Calculations on Ti2TaNb3 [P-1] with vdW-DF-cx yield a N(E) within ~0.4 eV of E$_F$ of 1.471 states/eV per atom.